Within DFT (r2SCAN), BaYCl₅(041) (C2/c) is found to have a γ_surf of 0.27 J/m^2.
Within DFT (r2SCAN), HfAu₃(011) (Pmmn) is found to have a γ_surf of 1.28 J/m^2.
LaAuS₂(101) (Pnnm) was studied in DFT (r2SCAN), where its γ_surf equals 0.47 J/m^2.
Within DFT (r2SCAN), the (01-18) surface of Y4Zn3In (R-3m) is found to have a γ_surf of 1.14 J/m^2.
The (213) surface of Nb4WSi3 (I4/mcm) was studied in DFT (r2SCAN), where its γ_surf equals 2.37 J/m^2.
Ca₅Sn₂As₆(010) (Pbam) was studied in r²SCAN+rVV10, where its γ_surf equals 0.80 J/m^2.
Within DFT (r2SCAN), Rh₄Ga₁₃(111̄) (C2/m) (remark: perhaps lowered by a distortion) is found to have a γ_surf of 0.64 J/m^2.
Within DFT (r2SCAN), SrLa₁₇Sc₆O₃₆(100) (P1) is found to have a γ_surf of 1.03 J/m^2.
Zr₃SnN₂(101̄0) (P6₃/mmc) was studied in DFT (r2SCAN), where its γ_surf equals 1.51 J/m^2.
Within r²SCAN+rVV10, Gd₃Mg₃In₂Pb(202̄1) (P6̄2m) is found to have a γ_surf of 1.10 J/m^2.
Within DFT (r2SCAN), Ag₂CdSiSeS₃(111) (Cm) is found to have a γ_surf of 0.40 J/m^2.
Within DFT (r2SCAN), DyMn₂Si₂(112) (I4/mmm) is found to have a γ_surf of 1.78 J/m^2.
Within DFT (r2SCAN), Ag₃SiTe₄(101) (I4̄2m) is found to have a γ_surf of 0.27 J/m^2.
Sc₂Co₅GaB₂(100) (P4/mbm) (no spin) was studied in DFT (PBEsol), where its γ_surf equals 2.81 J/m^2.
Within DFT (r2SCAN), Ta₃Mo₄(110) (I4/mmm) is found to have a γ_surf of 2.94 J/m^2.
Within DFT (r2SCAN), YAl₂Si₂(101̄1) (P3̄m1) is found to have a γ_surf of 0.86 J/m^2.